First-principles data

1. reaction MoCp2Cl2* + O* → Mo(cyclo[CCHCHCHCH])CpCl2* + OH* on Mo(110) precovered with 9.1 O per nm², lateral cell area: 1.75 nm²: optB88-vdW//rev-vdW-DF2 (remark: the same calculation in rev-vdW-DF2 missed its lab check on clean surfaces' barriers; the barrier may be far too high, as the path may not begin at the reactant's lowest pose) E_act vs. separately adsorbed reactants 1.83 eV
2. step Si3H8* + Br* → SiH3SiH2SiH2* + HBr* on the C54 TiSi2(131) surface terminated by Si/Ti (setting a < b < c): rev-vdW-DF2 (remark: this method missed its lab check; the saddle has no imaginary mode on a rigid slab; close to its periodic image, so may depend on the cell's size) E_act vs. separately adsorbed reactants 2.11 eV
3. WCl5(a) + Si(CH3)3(a) → WCl4(a) + SiCl(CH3)3(a) on a W(110) surface: optB88-vdW//rev-vdW-DF2 (remark: the same calculation in rev-vdW-DF2 missed its lab check; only an estimate, as no saddle converged) E_act vs. separately adsorbed reactants 2.26 eV
4. reaction IrCp(CO)2* + O* → Ir(cyclo[CCHCHCHCH])(CO)2* + OH* on Ir(111) precovered with 5.0 O per nm², lateral cell area: 1.61 nm²: RPBE//rev-vdW-DF2 (remark: an adsorbate's ring lies on the surface, and has nearly left its metal) E_act vs. separately adsorbed reactants 0.94 eV
5. the reaction Ru(CH2CHCH2)2(cod)* + O* → Ru(cyclo[CCH2CH2CHCHCH2CH2CH])(CH2CHCH2)2* + OH* on Ru(0001) precovered with 7.5 O per nm², 1.59 nm² cell, cod: 1,5-cyclooctadiene: r2SCAN+rVV10//rev-vdW-DF2 (remark: the same calculation in rev-vdW-DF2 missed its lab check on clean surfaces' barriers; the barrier may be too high, as the path starts above the reactants' lowest state) E_act vs. separately adsorbed reactants 1.91 eV
6. reaction Rh(acac)* + O* → Rh(CH3C(O)CHC(CH2)O)* + OH* on Rh(100), acac: acetylacetonate: rev-vdW-DF2 (remark: this method missed its lab check) E_act vs. separately adsorbed reactants 1.09 eV
7. reaction HfCp2N* + H* → HfCpN* + CpH* on Hf/N-terminated HfN(100): r2SCAN+rVV10//rev-vdW-DF2 (remark: the same calculation in rev-vdW-DF2 missed its lab check; an adsorbate's ring lies on the surface, and has nearly left its metal; the saddle is only one stage's, and another may be higher; the barrier may be far too high, as the path may not begin at the reactant's lowest pose; DFT didn't follow the whole path) E_act vs. separately adsorbed reactants 2.51 eV
8. the reaction ZrCl4* + AlI3* → AlClI3* + ZrCl3* on Al-terminated D023-ZrAl3(110): r2SCAN+rVV10//rev-vdW-DF2 (remark: the same calculation in rev-vdW-DF2 missed its lab check; a lower path, on which other bonds change too, may exist; a much lower path may exist; further bonds break past the saddle) E_act vs. separately adsorbed reactants 2.45 eV
9. reaction SiH4* + Cl* -> SiH3* + HCl* on silicon-terminated NbSi2(10-12) precovered with 9.1 Cl/nm², lateral cell area: 1.53 nm²: optB88-vdW//rev-vdW-DF2 (remark: the same calculation in rev-vdW-DF2 missed its lab check on clean surfaces' barriers; the surface itself rearranges; an adsorbed state may be short-lived; the layer rearranges into a higher form than its reference, and a lower one may exist; the layer has a lower arrangement that the search missed; the barrier may be too high, as the path starts above the reactants' lowest state; the search may have missed a lower arrangement of the layer; may include a further rebuilding of the surface) E_act vs. separately adsorbed reactants 3.09 eV
10. surface step Ni(CH2CHCH2)2* + H* ⟶ Ni(CH2CHCH2)* + CH3CHCH2* on Ni2Al3(10-11) terminated by Al: RPBE//rev-vdW-DF2 (remark: a lower path, on which other bonds change too, may exist; an earlier saddle may be higher) E_act vs. separately adsorbed reactants 1.34 eV
11. MoO(OH)* + H* → MoO* + H2O* on the Si-terminated (10-11) surface of hexagonal MoSi2: rev-vdW-DF2 (remark: this method missed its lab check; the saddle is only one stage's, and another may be higher; the barrier may be far too high, as the path may not begin at the reactant's lowest pose; DFT didn't follow the whole path) E_act vs. separately adsorbed reactants 1.98 eV
12. reaction Ni(Me-amd)2* + H* → Ni(Me-amd)* + HMe-amd* on Al-terminated NiAl(100), HMe-amd: N,N'-dimethylacetamidine, Me-amd: N,N'-dimethylacetamidinate: optB88-vdW//rev-vdW-DF2 (remark: the same calculation in rev-vdW-DF2 missed its lab check; a lower path, on which other bonds change too, may exist; the barrier may be far too high, as the path may not begin at the reactant's lowest pose) E_act vs. separately adsorbed reactants 1.66 eV